Calculated properties

| formula | symmetry | case | experiment | functional | remark | result |
|---|---|---|---|---|---|---|
| 4H-AgI | P63mc | - | AgI (wurtzite, P63mc): band gap = 2.8 eV (300 K) | rVV10 | - | calculated smallest direct gap 1.192 eV |
| LaCsSTe(11-20) slab | R3m, rhombohedral | 8.9 Å thick | - | PET-MAD-S 1.6 (machine-learned potential) | - | surface energy 0.48 J/m² |
| Nb4Ta2CN5 | C2/m, monoclinic | neutral C antisite on the N site (CN) (next to 5 Nb and 1 Ta), supercell size: 36 atoms | - | DFT (r2SCAN) | - | mean outward shift of the defect site's first shell of neighbours -0.008 Å; largest shift of a host atom 0.014 Å |
| In4Ni4Ca3(001) slab | I-43m, cubic | 7.7 Å thick | - | DFT (r2SCAN) | - | density of states within about 0.2 eV of the Fermi level 0.688 states/eV per atom |
| Ru3NbSi2 | P4/mmm, tetragonal | W incorporated on the Nb sublattice (WNb), 1 out of 4 | - | DFT-LDA | doubtful: it includes the strain energy of another functional's geometry | substitution energy 0.43 eV |
| La4O | Pm-3m, cubic | F incorporated on the O sublattice (FO), with 25% fluorine | - | r²SCAN+rVV10 | - | density of states within about 0.4 eV of the Fermi level 1.076 states/eV per atom |
| SiP | - | As substituting for Si in a sheet, 1 in 32 | - | r²SCAN+rVV10 | - | work function 4.56 eV |
| SrAl2Te4 | Cccm | Se substituting for Te (site 2 of 2), 1 in 24 | - | HSE06+SOC | - | calculated widest gap near the Fermi level 2.063 eV; calculated gap between filled and empty levels 2.063 eV |